{"formula": "2×1-reconstructed Si(100) slab with both atoms of every dimer singly Cl-terminated", "case": "O atom (in C3H6O; bonded to C, and to Si of the surface) of reacted acetone (inserted into a surface Si-Si bond), adsorbate coverage of 0.85 per nm²", "xc": "r²SCAN+rVV10", "remark": "other products may be lower", "bond distance R(O–C) [Å]": 1.45, "d(O–Si_surf) [Å]": 1.64, "height relative to the topmost heavy atom of the surface before adsorption [Å]": -1.1}
{"formula": "a-SiO₂ with OH coverage of 4.1 nm⁻²", "case": "O atom (in CO2; bonded to C) of reacted CO2 (inserted into a surface Si-O bond), adsorbate coverage of 0.69 per nm²", "xc": "r²SCAN+rVV10", "remark": "one small patch, and a learned potential made the glass; the surface is metastable, as it has a lower form; other products may be lower", "bond distance R(O–C) [Å]": 1.20, "height relative to the topmost heavy atom of the surface before adsorption [Å]": -0.9}
{"formula": "hydroxylated monoclinic HfO2(-111), with 2.3 terminal OH and 2.3 bridging OH per nm²", "case": "O atom (bonded to C, and to Hf of the surface; one of 2 alike) of intact adsorbed tricarbonyl(2,3-dimethylbutadiene)ruthenium, coverage 0.76 per nm²", "xc": "r²SCAN+rVV10", "bond distance R(O–C) [Å]": 1.16, "d(O–Hf_surf) [Å]": 2.53, "height relative to the topmost heavy atom of the surface before adsorption [Å]": 0.8}
{"formula": "4H-SiC", "sg": "P63mc", "case": "Mg on Si's site next to interstitial O, 4H polytype, charge -2, C1 symmetry", "xc": "r2SCAN", "oxygen–carbon bond distance in the defect center [Å]": 1.414, "net spin magnetic moment [μ_B]": 0}
{"formula": "bare α-Al2O3(0001)", "case": "O atom (in C3H5O2; bonded to C, and to Al of the surface) of reacted EtCOOH (split into C3H5O2 (on Al) and H (on O)), coverage 0.73 per nm²", "xc": "r²SCAN+rVV10", "remark": "other products may be lower", "bond distance R(O–C) [Å]": 1.30, "d(O–Al_surf) [Å]": 1.79, "height relative to the topmost heavy atom of the surface before adsorption [Å]": 2.2}
{"formula": "Mo(110), with half a layer of O in threefold hollows (2×1)", "case": "O atom (bonded to C, and to Mo of the surface) of intact adsorbed tricarbonyl(1,3-cyclohexadiene)ruthenium, coverage 0.89 per nm²", "xc": "r²SCAN+rVV10", "remark": "at best metastable, as a reacted form is lower", "bond distance R(O–C) [Å]": 1.23, "d(O–Mo_surf) [Å]": 2.23, "height relative to the topmost heavy atom of the surface before adsorption [Å]": 1.1}
{"formula": "beta-silicon nitride", "case": "defect pair of the O interstitial and a substitutional C impurity at the N site, Cs geometry, charge q = 0", "xc": "PBEsol at r²SCAN's lattice", "oxygen–carbon bond distance in the defect center [Å]": 1.368}
{"formula": "W(110) (clean surface)", "case": "O atom (in C5MoO5; bonded to C; one of 3 alike) of the adsorbed product of the step Mo(CO)6 → Mo(CO)5* + CO*, adsorbate coverage of 0.88 per nm²", "xc": "r²SCAN+rVV10", "remark": "the product may have lower forms", "bond distance R(O–C) [Å]": 1.14, "height relative to the topmost heavy atom of the surface before adsorption [Å]": 4.0}
{"formula": "bare TiN(100) surface", "case": "O atom (bonded to C, and to Ti of the surface) of intact adsorbed EtCOOH, adsorbate coverage of 0.86 per nm²", "xc": "r²SCAN+rVV10", "remark": "at best metastable, as a reacted form is lower", "bond distance R(O–C) [Å]": 1.23, "d(O–Ti_surf) [Å]": 2.17, "height relative to the topmost heavy atom of the surface before adsorption [Å]": 2.1}